First-principles data

compound, space group, case, theory, remark, result
Si3CSn2 (010) surface, Cm, 3.8 Å thick, GGA-PBEsol, -, ionization potential (IP) 4.8 eV
Hf2TaSe6, R-3, -, rVV10, -, minimum optical phonon frequency ω_min at the Γ point (imaginary modes negative) 54.38 cm^-1
Ir2In3, P-3m1, "(0001) surface, 5.5 Å film", GGA-PBEsol, -, vacuum work function 4.6 eV
K2CdCl4 (100) surface, C2/m, 5.7 Å thick, optB88-vdW, -, ionization potential (IP) 6.1 eV
La2Zn4SnGe3, C222, "indium dopant on a germanium site (4-fold site), 1 out of 9", GGA-PBEsol, -, substitution energy E_sub 0.0 eV
Li5NBr2 (010) surface, Immm, 9.0 Å thick, HSE, -, theoretical smallest valence-to-conduction band gap at the same k-point 2.038 eV
Fr3Bi, -, "(110) film, about 10 Å thick, with Li for the outermost Fr", GGA-PBEsol, doubtful, average DOS within approximately ±0.2 eV of the Fermi level 0.658 states/eV per atom
NiCuTe, F-43m, "neutral nickel interstitial, 24-atom simulation cell", HSEsol, -, average DOS within approximately ±0.4 eV of the Fermi level 0.382 states/eV per atom
Ti4SnC2Se, P-6m2, "(11-20) surface, 6.4 Å film", GGA-PBEsol, -, surface formation energy 2.3 J m-2
Na2ZnSiSe4 (100) surface, I-4, 16.6 Å thick, HISS, -, electron affinity 3.1 eV
Ba5Nb4O15, P-3m1, "manganese dopant on a niobium site (3-fold site), 1 out of 4", r²SCAN, -, unit-cell parameter a 5.758 Å; c-axis lattice parameter 11.72 Å; average nearest-neighbor distance at the 3-coordinate dopant site 1.711 Å; ΔV/V (per-atom volumes) -2.602 %
MnIr5, -, "(010) film, thickness ~11 Å, Pt replacing the outermost Ir atoms", HISS, -, total magnetic moment per atom 0.6 μB per atom